crystal & symmetry & method & remark & energy of mixing from Ca2WMoO8 and Mg2WMoO8 in the C2 structure [meV/atom] \\
\hline
tetragonal CaMgWMoO8 & No. 82 & PET-OMat-S (machine-learned potential) & doubtful: the cell and its end members may not have kept one structure & 55.38 \\